With r²SCAN+U, we obtain for K5CuO2(O2) (space group Cc) an incompressibility of 24 GPa.